DFT results

Q: What does PBEsol give for As_{Sn} in cubic Cu-Zn-Sn compound Cu4ZnSn (F-43m) (1 in 4)?
A: The density of states within about 0.4 eV of the Fermi level is 0.255 states/eV per atom.